monoclinic ordered NiSi0.25Ge0.75 in Pm, #6 by MACE-MPA-0 (machine-learned potential) => formation energy -0.4 eV/atom
orthorhombic ordered In0.5Ga0.5P0.5Sb0.5 in Pmm2, #25 by PBE => formation energy -0.2 eV/atom
ScInN2 in P3m1, 2 + 2 superlattice by PBE (remark: doubtful: it includes the strain energy of another functional's geometry) => formation energy -0.8 eV/atom
MoSSe, sheet by rev-vdW-DF2 => formation energy -0.8 eV/atom
cubic SrNaIn2 in Fm-3m, #225 by r2SCAN => formation energy -0.3 eV/atom
C15 HfZn2 in Fd-3m by PBEsol (remark: doubtful: it includes the strain energy of another functional's geometry) => formation energy -0.2 eV/atom
trigonal SnPbSSe in P3m1, #156, 3/3 superlattice by vdW-DF-cx (remark: doubtful: it includes the strain energy of another functional's geometry) => formation energy -0.6 eV/atom
Zr3CN in R-3 by LDA => formation energy -1.2 eV/atom
hexagonal ordered Mo0.5W0.5B2 in P-6m2, #187, 2/2 superlattice by PBEsol => formation energy -0.4 eV/atom
BiSbS3, sheet by PBE+D3(BJ) => formation energy -0.3 eV/atom
rhombohedral ordered In0.5Al0.5ScO3 in R3, #146 by r2SCAN (remark: doubtful: it includes the strain energy of another functional's geometry) => formation energy -3.2 eV/atom
InSe, two-dimensional crystal by PET-MAD-S 1.6+D3(BJ) (machine-learned potential) => formation energy -0.6 eV/atom
Sb2SeTe2, two-dimensional crystal by MACE-MPA-0+D3(BJ) (machine-learned potential) => formation energy -0.1 eV/atom
hexagonal MoRu2Co in P-6m2, #187 by LDA => formation energy 0.1 eV/atom
GaB2N3 in P3m1 by MACE-MPA-0 (machine-learned potential) => formation energy -0.6 eV/atom
trigonal ordered Zn0.5Hg0.5S0.5Te0.5 in P3m1, #156 by PET-MAD-S 1.6 (machine-learned potential) => formation energy -0.5 eV/atom